| compound | symmetry | system | method | remark | result |
|---|---|---|---|---|---|
| MgO | Fm-3m | Rh dopant on a Mg site (Rh_Mg), M_tot = 1 μ_B at q = 0, M_tot = 2 μ_B at q = -1 | DD-r2SCAN | - | mass-weighted structural difference ΔQ = (Σ mi ΔR_i²)^½ between charge states 0 and -1 1.61 amu^½ Å; largest shift in atomic position between the relaxed 0 and -1 charge states 0.16 angstrom |
| perovskite BaTiO3 with 2 Na for Ba and 2 Ta for Ti in 8 formula units | - | one quasi-random cell, stress-free, space group Cm, pseudocubic axes a ≤ b ≤ c | DFT (PBEsol) | the same calculation in r2SCAN+rVV10 missed its lab check; the cell is polar, so this may be a frozen ferroelectric's response | soft-mode frequency along the a axis 85 cm-1; ω_soft (E ∥ b) 85 cm-1; soft-mode wavenumber along c 87 cm-1; a-axis soft-mode contribution normalized to the a-axis ionic dielectric constant 0.13; soft-mode fraction of the ionic dielectric constant along b 0.13; Δε_soft/ε_ion along c 0.20 |
| α-cristobalite SiO2(101) slab bearing 4.9 single silanols (≡Si-OH) per square nanometer of surface | - | band of the bend of OH bonded to Si (mixed with the Si-O stretch of OH bonded to Si; 3 modes per cell) at the reacting site after the step O-H* + MoCl5 → O-MoCl4* + HCl, in-plane cell area of 1.6 nm² | r2SCAN+rVV10 | the product may have lower forms | contribution of the assigned motion to the band 57 % |
| V_O+H defect, one H occupying the O vacancy, in amorphous In2O3 (cells of 150 atoms) | - | site-averaged | r2SCAN meta-GGA | a learned potential made the glass; not checked against measurements | energy change per H on filling the vacancy from H2 gas (negative if energy is released), charge state 0 when empty and +1 when filled, EF = EC -1.05 eV; energy change per H on filling the vacancy from H2 gas (negative if energy is released), charge state +2 when empty and +1 when filled, EF = EC 0.60 eV |
| dissociation of [Pb(C2H7O7P2)(H2O)4]⁺ into [Pb(C2H6O7P2)(H2O)3], H2O and H⁺ in water | - | ligand, in any protonation state: 1-hydroxyethane-1,1-diphosphonate | r2SCAN-D4/SMD//B3LYP-D4 with no outer waters and a literature proton hydration energy | the same calculation in ωB97M-V/SMD missed its lab check; the method's mean absolute error on like measurements is 4.0 log units | acid ionization constant (pK_a) at 25 °C -2.8 |
| bare Al(111) surface | - | band of the antisymmetric Mo-C stretch of C bonded to Mo and O (3 modes per cell) at the reacting site after the step Mo(CO)6 → Mo(CO)5* + CO*, in-plane cell area of 1.1 nm² | DFT (PBEsol) | such values missed their lab check in r2SCAN+rVV10; the product may have lower forms | intensity-weighted average harmonic wavenumber 404 cm-1 |
| single V atom on free-standing ML h-BN with an N-rich 5-7 tilt grain boundary (N-N bonds, misorientation 21.8°) | - | - | RPBE on r2SCAN+rVV10 geometries | not checked against measurements | ΔE‡ for passage through the sheet from the most stable site 3.23 eV |
| extra O atom at an interstitial site near the amorphous Al2O3/amorphous InGa3Zn2O8 interface | - | 1.9 Å into the amorphous InGa3Zn2O8 from interface 1, bonded to 2 Ga + 1 Zn at charge +1, bonded to 1 Ga + 1 In + 1 Zn at charge -2 | r2SCAN meta-GGA | one site in one model; a metastable level in HSE06; the glass itself may hold the carrier; the defect moves or rebonds away from this site; its depth differs with its charge; the same calculation in HSE06 missed its lab check | E(0/-1) − EV, with EV of amorphous InGa3Zn2O8 1.32 eV |
| gas-phase ligand-exchange reaction WH3F3 + SiH4 → WH4F2 + SiH3F | - | - | PW6B95-D3(BJ)//ωB97X-D3(BJ) | not checked against measurements | Δ‡H at 298 K (singlet PES, referenced to separated reactants) 34.3 kJ mol⁻¹ |
| near-interface C_O in an a-SiO2/a-InGaZnO4 stack | - | 1.2 Å deep in a-SiO2, measured from interface 1 | TASK | one site in one model; includes a wider rearrangement of the stack; the same calculation in HSE06 missed its lab check | E(+2/-1) − EV, with EV of amorphous InGaZnO4 1.97 eV |
| the reaction Ni(Me-amd)2* → Ni(CH3NC(CH3)NCH2)(Me-amd)* + H* on Al/Ni-terminated NiAl(110) precovered with 12.2 Al per nm² | - | 1.64 nm² cell, Me-amd: N,N'-dimethylacetamidinate | rev-vdW-DF2 | this method missed its lab check on clean surfaces' barriers; the surface itself rearranges | ETS − E(gas-phase reactant) -3.06 eV |
| the aqueous cleavage of the Si-O bond of Si(OH)2F-OSiH3 (a cluster model of SiO2) by water | - | no further explicit waters, etchant at 1 mol/L, an alternative to the lowest path found, associative path | DLPNO-CCSD(T)/CBS//B3LYP-D4 plus ωB97M-V/SMD solvation | this method missed its lab check | activation free energy at 25 °C (largest rise from the reactants or any earlier minimum) 136.9 kJ mol⁻¹ |
| 2H-MoTe2 | P63/mmc | interstitial Au atom (Au_i), chemical potentials referenced to the elemental phases | rev-vdW-DF2 with HSE06 band edges | a lower state may be missing; not checked against measurements | formation energy (EF = Eg/2) 1.70 eV; lowest-formation-energy charge state at midgap 1 e |
| zinc-blende GaP | F-43m | interstitial Ga, net spin 0 μB at charge +1 and 1 μB at charge 0 | DD-r2SCAN | one charge is never the lowest (negative U); one vibration describes it poorly; such values missed their lab check | Huang–Rhys factor on the q = +1 potential energy surface, starting from the q = 0 structure 54; effective vibrational energy ħΩ of the charge +1 state along the +1/0 configuration coordinate 19 meV; effective vibrational energy ħΩ of the charge 0 state along the +1/0 configuration coordinate 12 meV; 0 K emission peak width (FWHM) for capture of a VBM hole by the 0 charge state 0.13 eV |
| reaction Cu(hfac)(cod)* → Cu(CF3C(O)CC(CF3)O)(cod)* + H* on Al/Cu-terminated θ-CuAl2(101) | - | cod: 1,5-cyclooctadiene, hfac: hexafluoroacetylacetonate | r2SCAN+rVV10//rev-vdW-DF2 | the same calculation in rev-vdW-DF2 missed its lab check; the surface itself rearranges; the barrier may be too low, as DFT didn't follow the whole path; a much lower path may exist; it probably has a faster way to split | Ea from the adsorbed reactant 2.22 eV; ETS − E(gas-phase reactant) -0.62 eV |
| hydroxylated monoclinic HfO2(-111), with 2.3 terminal OH and 2.3 bridging OH per nm² | - | Cl atom (bonded to Nb, and to Hf of the surface; Cl-Nb 2.58 Å, Cl-surface Hf 2.81 Å) of intact adsorbed NbCl5, coverage 0.76 per nm² | r2SCAN+rVV10 | a bond of the surface opens | vertical offset Δz from the highest non-H atom of the pre-adsorption surface 0.7 angstrom |
| gaseous WCpH | - | name: (cyclopentadienyl)hydridotungsten | G0W0@ωB97X-D3(BJ)//ωB97X-D3(BJ) | not checked against measurements | electron binding energy of occupied level 7, numbered downward from the highest with degenerate levels taken together 10.5 eV; electron binding energy of occupied level 8, numbered downward from the highest with degenerate levels taken together 13.4 eV; electron binding energy of occupied level 9, numbered downward from the highest with degenerate levels taken together 13.6 eV; electron binding energy of occupied level 10, numbered downward from the highest with degenerate levels taken together 13.9 eV; electron binding energy of occupied level 11, numbered downward from the highest with degenerate levels taken together 14.3 eV; electron binding energy of occupied level 12, numbered downward from the highest with degenerate levels taken together 14.3 eV |
| amorphous CaMgSi2O6 | - | reaction Mg-O + NH3 → Mg-NH2 + H-O of one molecule with one Mg-O bond, mean over 3 typical bonds | PBE0-D3(BJ) on r2SCAN+rVV10 geometries | barely checked against measurements; a learned potential made the glass; probably about 0.2 eV too low, to judge by coupled cluster on molecules; the search is unsure in glasses with a metal; many such bonds gave no path; at some sites the attacked bond doesn't fully break; at some sites the product is barely a minimum | saddle-point energy (isolated molecule + pristine glass taken as zero) 1.72 eV |
| gas-phase ligand exchange NiH(tmeda)Cl + AlH3 → NiH2(tmeda) + AlH2Cl | - | tmeda: tetramethylethylenediamine | PBE0-D3(BJ)//ωB97X-D3(BJ) | not checked against measurements; a ground state's spin is unsure | enthalpy change at 298 K from the separated reactants to the singlet activated complex of step 2 of 2 -136.0 kJ mol⁻¹ |
| wurtzite GaN | - | H–Li complex (H_i–Li_Ga), charge +1, spin 1, about Cs symmetry, nucleus: N with 3 Ga at 1.95 to 1.99 Å and 1 Li at 2.05 Å, with the most spin, mean of 2 alike | HSE06 hybrid DFT | - | isotropic hyperfine parameter A_iso of ¹⁴N 11.9 MHz; axial part b of the ¹⁴N hyperfine interaction (A∥ = a_iso + 2b) 17.3 MHz; CQ(¹⁴N) 4.31 MHz; ηQ 0.05; site spin magnetisation (Voronoi-cell integration) 0.740 electrons; s-projected spin magnetization within the atom's PAW sphere 0.018 electrons |
| pristine Ta(110) | - | surface Ta atom (bonded to 10 Ta, and to O of the adsorbate; 0.1 Å above the adsorbate-free surface's top heavy atom) beside reacted AlMe2(OiPr) (split into C5H12AlO (on Ta) and H (on Ta)), areal coverage of 0.81 per square nanometer | r2SCAN+rVV10 | other products may be lower | shortest Ta–Ta bond 2.79 angstrom; longest Ta–Ta bond 3.40 angstrom; substrate–adsorbate bond distance d(Ta–O) 2.24 angstrom |
| the aqueous cleavage of the B-N bond of B(NH2)2-NHB(NH2)2 (a cluster model of boron nitride) by HF | - | 3 further explicit waters, etchant at 1 mol/L, associative path | LC-ωPBE-D3(BJ)/SMD//B3LYP-D4 | this method missed its lab check; in ωB97M-V/SMD it lies below a neighboring minimum, so is no barrier from that side | Gibbs energy ΔG of transition state 2 (transfer of hydrogen) relative to the infinitely separated reactants at 25 °C 18.3 kJ mol⁻¹; free energy of the H-transfer transition state TS3 relative to the isolated reactants at 25 °C 16.1 kJ mol⁻¹ |
| alpha-Al2O3 | - | Ru dopant on an Al site (Ru_Al), charge +1, spin 1, about C1 symmetry, nucleus: O with 3 Al at 1.86 to 2.02 Å and 1 Ru at 1.95 Å, 1.95 Å from the atom with the most spin | PBEsol on HSE06 geometries | the sign means little, as η is near 1 | ¹⁷O quadrupolar coupling constant CQ 3.49 MHz |
| amorphous In-Zn oxide (In:Zn = 1:1) | - | In atom (bonded to 5 O; to 6 O without the defect; 3.18 Å from the defect) at an O vacancy holding two H (charge +2; as one H on metal and a hydroxyl; the missing O was bonded to 3 In and 1 Zn; nearest metals Zn at 1.8 Å, In at 2.2 Å, In at 2.3 Å, In at 2.8 Å and In at 3.0 Å) | r2SCAN meta-GGA | not checked against measurements; a learned potential made the glass; without the cell's charged background, about 0.2 eV higher per unit of positive charge; with the core hole its sign may differ | In 1s XPS binding energy shift (initial-state approximation) referenced to the mean of all In sites in the defect-free film 0.36 eV; ΔEB(In 1s, initial state) with respect to the same site in the defect-free cell 0.14 eV |
| TaN | P-62m | Cd dopant on a Ta site (Cd_Ta), lowest-energy inequivalent site, rich limits bounded by the elemental phases or spontaneous vacancy formation, competing compounds not considered | optB86b-vdW on r2SCAN geometries | not checked against measurements; may not be converged with the cell's size | solution energy of Cd under Ta-rich conditions, relative to bulk Cd 4.17 eV; solution energy of Cd under N-rich conditions, relative to bulk Cd 1.49 eV |
| a-HfF4 | - | ligand transfer F* + SnCl4 → Cl* + SnFCl3, which hands Cl to a top Hf atom (originally bonded to 6 F), surface area of 1.39 nm² per cell | transition-state theory on rev-vdW-DF2//r2SCAN+rVV10 | r2SCAN+rVV10 missed its lab check on barriers; a higher saddle may lie on the way; a lower path may exist; one site of one small amorphous model; the products lie above the transition state | log10 of the gas-surface reaction rate per open site in s⁻¹ at 1 Torr and 150 °C, gas phase as the initial state 1.3; log10 of the gas-surface reaction rate per open site in s⁻¹ at 1 Torr and 250 °C, gas phase as the initial state 1.0; log10 of the gas-surface reaction rate per open site in s⁻¹ at 1 Torr and 350 °C, gas phase as the initial state 0.8; log10 of the first-order rate constant in s⁻¹ for reaction of the adsorbed reactant at 150 °C 8.2; log10 of the first-order rate constant in s⁻¹ for reaction of the adsorbed reactant at 250 °C 9.0; log10 of the first-order rate constant in s⁻¹ for reaction of the adsorbed reactant at 350 °C 9.5 |
| h-BN | P63/mmc | Be on B's site next to C on N's site, at the measured lattice, charge 0, spin 1, about C2v symmetry, nucleus: B with 3 N at 1.42 to 1.47 Å, 4.02 Å from the atom with the most spin, mean of 2 alike | HSE06 hybrid DFT | the ground state is unsure; in a test radical the isotropic part was over 25% off the all-electron value | ¹¹B isotropic HFCC 3.62 MHz; dipolar hyperfine coupling T of ¹¹B (A∥ = a_iso + 2T) 0.93 MHz |
| reaction MeCpH* → (MeCp)* + H* on Si-terminated ZrSi2(021) (axes c < a < b) | - | MeCpH: 1-methylcyclopentadiene | harmonic transition-state theory on RPBE//rev-vdW-DF2 | - | log10 kf(200 °C) in s⁻¹ 8.6; log10 kf(300 °C) in s⁻¹ 9.6; log10 kf(400 °C) in s⁻¹ 10.3; common logarithm of the rate constant of the back reaction in s⁻¹ per site, at 300 °C and unit coverages 5.1; log10 of the reactive uptake coefficient per gas-surface collision at T = 300 °C -9.0 |
| fluorinated anatase TiO2(101), with 10.3 F per nm² | - | reaction Ti(NH3)* + 4 F* → Ti vacancy + TiF4(NH3)(g) at a top Ti atom (originally bonded to 4 O and 2 F), 1.16 nm² cell | HSE06-D3(BJ)//r2SCAN+rVV10 | not checked against measurements | etch product desorption energy 3.45 eV |
| β-Si3N4 | P63/m | P–Mg complex (P_Si–Mg_Si), charge 0, spin 1/2, about C1 symmetry, nucleus: Si with 4 N at 1.72 to 1.74 Å, 1.74 Å from the atom with the most spin, mean of 2 alike | HSE06 hybrid DFT | the isotropic part lacks core polarization | ²⁹Si isotropic hyperfine coupling constant 28.6 MHz; ²⁹Si dipolar hyperfine coupling T (A∥ = a_iso + 2T) 0.31 MHz |
| Mg-doped antipolar orthorhombic Pbca HfO2 with 6.25% Mg on the cation sites and 3.12% charge-compensating O vacancies on the O sites | - | polar-phase (001) in-plane lattice, ε∥ = -2%, this phase in its lowest-energy epitaxial orientation, single quasirandom Hf30Mg2O62 supercell | r2SCAN+rVV10 | - | volume per cation 32.69 Å^3; σin-plane, mean (+ tensile, − compressive) -0.9 GPa |
| the aqueous cleavage of the Si-Si bond of Si(SiH3)(OH)2-SiH3 (a cluster model of silicon) by HF2⁻ | - | 2 further explicit waters, etchant at 1 mol/L, associative path | ωB97M-V/SMD//B3LYP-D4 | this method missed its lab check | electronic energy of the post-reaction complex with respect to the separated reactants -163.7 kJ mol⁻¹ |